Simulation summary

a-Si-Al-Zr-O-N (cation ratio Si:Al:Zr = 58:30:12, N/(N+O) = 0.35)
functional: r2SCAN with HSE06's shift
remark: a learned potential made the glass
calculated optical band gap (Tauc): 3.89 eV
refractive index n at λ = 633 nm: 1.847

amorphous Si0.51B0.49O1.39N0.24
functional: r2SCAN with HSE06's shift
remark: a learned potential made the glass
calculated optical band gap (Tauc): 5.87 eV
refractive index n at λ = 633 nm: 1.536

amorphous (ZnO)0.5(GeO2)0.2(WO3)0.2(MgO)0.1
functional: r2SCAN with HSE06's shift
remark: a learned potential made the glass
calculated optical band gap (Tauc): 4.05 eV
refractive index n at λ = 633 nm: 1.901

amorphous Si52K30B18 oxide
functional: r2SCAN with HSE06's shift
remark: a learned potential made the glass
calculated optical band gap (Tauc): 6.43 eV
refractive index n at λ = 633 nm: 1.480

amorphous (HfO2)0.667(Nb2O5)0.333
functional: r2SCAN with HSE06's shift
remark: a learned potential made the glass
calculated optical band gap (Tauc): 4.20 eV
refractive index n at λ = 633 nm: 2.123

amorphous Si0.69Zr0.24B0.07O0.79N0.79
functional: r2SCAN with HSE06's shift
remark: a learned potential made the glass
calculated optical band gap (Tauc): 3.88 eV
refractive index n at λ = 633 nm: 1.976

amorphous (Ta2O5)0.7(La2O3)0.3
functional: r2SCAN with HSE06's shift
remark: a learned potential made the glass
calculated optical band gap (Tauc): 4.89 eV
refractive index n at λ = 633 nm: 2.092

amorphous Si80Zr9B6Ca5 oxide
functional: r2SCAN with HSE06's shift
remark: a learned potential made the glass
calculated optical band gap (Tauc): 6.17 eV
refractive index n at λ = 633 nm: 1.518

amorphous Ge50Te45S5
functional: r2SCAN with HSE06's shift
remark: a learned potential made the glass; this method failed a lab check: Tauc gap, between like materials
calculated optical band gap (Tauc): 0.413 eV

amorphous (La2O3)0.376(Nb2O5)0.266(Ta2O5)0.193(HfO2)0.165
functional: r2SCAN with HSE06's shift
remark: a learned potential made the glass
calculated optical band gap (Tauc): 4.59 eV
refractive index n at λ = 633 nm: 2.102

amorphous Al42Y25Si20B13 oxide
functional: r2SCAN with HSE06's shift
remark: a learned potential made the glass
calculated optical band gap (Tauc): 6.23 eV
refractive index n at λ = 633 nm: 1.695

amorphous Si50Y38Al12 oxynitride with 15% N
functional: r2SCAN with HSE06's shift
remark: a learned potential made the glass
calculated optical band gap (Tauc): 5.13 eV
refractive index n at λ = 633 nm: 1.809

amorphous As40Te48Se12 (at.%)
functional: r2SCAN with HSE06's shift
remark: a learned potential made the glass; this method failed a lab check: Tauc gap, between like materials
calculated optical band gap (Tauc): 0.729 eV

amorphous Si62Na29B9 oxide
functional: r2SCAN with HSE06's shift
remark: a learned potential made the glass
calculated optical band gap (Tauc): 6.18 eV
refractive index n at λ = 633 nm: 1.485

amorphous As10Sb45Se45 (at.%)
functional: r2SCAN with HSE06's shift
remark: a learned potential made the glass; this method failed a lab check: Tauc gap, between like materials
calculated optical band gap (Tauc): 0.915 eV

amorphous (La2O3)0.333(HfO2)0.56(PbO)0.107
functional: r2SCAN with HSE06's shift
remark: a learned potential made the glass
calculated optical band gap (Tauc): 4.47 eV
refractive index n at λ = 633 nm: 2.099

amorphous Sb40S30Se30
functional: r2SCAN with HSE06's shift
remark: a learned potential made the glass; this method failed a lab check: Tauc gap, between like materials
calculated optical band gap (Tauc): 1.59 eV

amorphous Ge35Sb15Te50 (at.%)
functional: r2SCAN with HSE06's shift
remark: a learned potential made the glass; this method failed a lab check: Tauc gap, between like materials
calculated optical band gap (Tauc): 0.470 eV

amorphous Si21Te79 (at.%)
functional: r2SCAN with HSE06's shift
remark: a learned potential made the glass; this method failed a lab check: Tauc gap, between like materials
calculated optical band gap (Tauc): 0.889 eV

amorphous Si0.54Mg0.46O0.8N0.49
functional: r2SCAN with HSE06's shift
remark: a learned potential made the glass
calculated optical band gap (Tauc): 5.13 eV
refractive index n at λ = 633 nm: 1.767

amorphous (Ta2O5)0.215(ZrO2)0.416(Y2O3)0.128(HfO2)0.242
functional: r2SCAN with HSE06's shift
remark: a learned potential made the glass
calculated optical band gap (Tauc): 4.89 eV
refractive index n at λ = 633 nm: 2.127

amorphous Si50B41P9 oxide
functional: r2SCAN with HSE06's shift
remark: a learned potential made the glass
calculated optical band gap (Tauc): 7.82 eV
refractive index n at λ = 633 nm: 1.465

amorphous Si0.4B0.36Al0.24O1.03N0.44
functional: r2SCAN with HSE06's shift
remark: a learned potential made the glass
calculated optical band gap (Tauc): 5.46 eV
refractive index n at λ = 633 nm: 1.676

amorphous SiO1.48N0.35
functional: r2SCAN with HSE06's shift
remark: a learned potential made the glass
calculated optical band gap (Tauc): 5.73 eV
refractive index n at λ = 633 nm: 1.585